When URuAl (P-62m) is calculated with GGA-PBEsol, the DOS within ~0.4 eV of EF is 1.752 states/eV per atom, the spin polarization near the Fermi level is 40.97 % and the maximum local spin moment is 1.359 μ_B. When GeSi₇C₂ (R3m) is calculated with GGA-PBEsol, the DOS within ~0.4 eV of EF is 0.127 states/eV per atom. We ran GGA-PBEsol on a neutral Nb-on-Cr antisite defect in Nb₂Cr₃Al (R-3m) (24-atom cell) and found that its DOS within ~0.4 eV of EF is 0.643 states/eV per atom. We ran HSE on a substitutional Bi impurity at the Te site (next to 3 Pb and 3 Sn) in Pb₃Sn₂HgTe₆ (P-1) (1 in 18) and found that its DOS within ~0.4 eV of EF is 0.236 states/eV per atom. We ran r²SCAN on HfTa₅N₆ (P-3m1) and found that its DOS within ~0.4 eV of EF is 0.295 states/eV per atom. We ran HSEsol on a sheet of HfSbS₄ and found that its DOS within ~0.4 eV of EF is 0.223 states/eV per atom. We ran r²SCAN on Fe₂CoPt₂Ni₃ (P4mm) and found that its DOS within ~0.4 eV of EF is 0.643 states/eV per atom, its spin polarization near the Fermi level is -51.97 % and its maximum local spin moment is 3.229 μ_B. We ran rev-vdW-DF2 on TaMoSe4 (C2/m) and found that its DOS within ~0.4 eV of EF is 0.557 states/eV per atom. When Hf₃AlC (Cmcm) is calculated with r2SCAN+SOC, the DOS within ~0.4 eV of EF is 0.502 states/eV per atom. We ran TASK on a substitutional Li impurity at the Ni site in RhNi₂Al₃ (P4/mmm) (1 in 8) and found that its DOS within ~0.4 eV of EF is 0.333 states/eV per atom. When a substitutional Co impurity at the Ni site (next to 9 Ni and 3 Pd) in PtPdNi₂ (R-3m) (6.25% Co) is calculated with r²SCAN, the DOS within ~0.4 eV of EF is 1.020 states/eV per atom, the spin polarization near the Fermi level is -44.35 %, the cell spin magnetic moment is 16.91 μ_B and the maximum local spin moment is 2.124 μ_B. We ran r²SCAN on a substitutional Pb impurity at the Ge site (site 1 of 3) in Rh₅Ge₇ (I4mm) (1 in 21) and found that its DOS within ~0.4 eV of EF is 0.388 states/eV per atom.